Formula	Case	Theory	Remark	Single-layer 2D elastic constant C11 [N/m]	Single-layer 2D elastic constant C12 [N/m]
AbBcBbA BcCaCcB to AbBcBbA CaAbAaC sliding transition of a parallel MoSi2N4 bilayer	biaxial strain of -2%, stacking sequence read from the bottom up, capital letters denote anions	DFT (LDA)	not checked against measurements	626.4	206.5
bilayer of H-WSeTe (Te-W-Se from the bottom) on H-WSeTe (Se-W-Te from the bottom) sliding from AbA BcB to AbA CaC stacking	stacking listed bottom to top, anions in uppercase	DFT (LDA)	not checked against measurements	117.4	18.4